We ran r2SCAN+rVV10 on the etch step (*O)SiF3 + HCl(g) → *OH + SiClF3(g) (HCl breaking the last Si-O back bond; once the site has reacted with 3 HF) on bare α-quartz SiO2(0001), closed by siloxane bridges (1.44 nm² cell) and found that its bond length d_O–H in the product for the bond formed in the reaction is 0.97 Å.